Computed values

Task: estimate the r2SCAN result for an ultrathin sheet of HfPtS₂Se₂ [Pm, no. 6] (2 layers).
Answer: mean electron effective mass 0.48 electron masses